Formula	Space group	Case	Method	Remark	Result
orthorhombic BaTiO₃	Amm2	S dopant on an O site (S_{O}) (next to 2 Ti), 1 in 24	HSE	-	mean dopant–neighbour distance over the 2 closest atoms 2.333 Å; relative change in volume per atom 4.326 %
orthorhombic SrSnO₃	C222₁	F dopant on an O site (F_{O}) (site 1 of 4), 1 in 24	r²SCAN	-	mean dopant–neighbour distance over the 2 closest atoms 2.251 Å; relative change in volume per atom 3.390 %
trigonal SrBi₂O₆	P3̄1m	P dopant on an O site (P_{O}), 1 in 18	r²SCAN	-	mean dopant–neighbour distance over the 2 closest atoms 2.151 Å; relative change in volume per atom 6.419 %
tetragonal MgC₂	P4₂/mnm	Cl dopant on a Mg site (Cl_{Mg}), 1 in 16	HSE	doubtful: the cell's symmetry or starting geometry may have kept it from a lower structure	mean dopant–neighbour distance over the 2 closest atoms 2.000 Å
pyrochlore-type In₂Si₂O₇	-	Te dopant on an In site (Te_{In}), 1 in 8	r²SCAN	doubtful: the cells may differ in a second way, such as a distortion that only some of them made, so their differences needn't come from the stated change	mean dopant–neighbour distance over the 2 closest atoms 2.059 Å
Y2Si2O7	P21/m	Br substituting for O (site 3 of 5), 1 in 28	HSE	doubtful: a label or description may not fit the structure that was computed	mean dopant–neighbour distance over the 2 closest atoms 2.500 Å
perovskite KTaO₃	-	S dopant on an O site (S_{O}), 4.17% S	HSE	-	mean dopant–neighbour distance over the 2 closest atoms 2.386 Å; relative change in volume per atom 7.016 %
As2S5	Fdd2	Cl substituting for S (next to 2 As), 1 in 30	GGA-PBEsol	doubtful: the result may have an error that comes from the set-up or the analysis	mean dopant–neighbour distance over the 2 closest atoms 2.730 Å
tetragonal In₂BSb₃	I4̄m2	S dopant on a Sb site (S_{Sb}) (next to 2 B), 1 in 15	r²SCAN	doubtful: a label or description may not fit the structure that was computed	mean dopant–neighbour distance over the 2 closest atoms 2.253 Å
CsSnTe2S	P-1	Cl substituting for S, 1 in 6	GGA-PBEsol	-	mean dopant–neighbour distance over the 2 closest atoms 2.904 Å; relative change in volume per atom -0.491 %
cubic MgTl₂MnF₆	Fm3̄m	Cl dopant on a F site (Cl_{F}), 1 in 18	r²SCAN	-	mean dopant–neighbour distance over the 2 closest atoms 2.449 Å; relative change in volume per atom 4.152 %